Calculated properties

Sc3BiYLaO9 (Cm)
functional: HSE06
remark: doubtful: it includes the strain energy of another functional's geometry
alloy formation enthalpy from the Cm parent compounds LaY2Sc3O9 and LaBi2Sc3O9: -1.474 meV atom⁻¹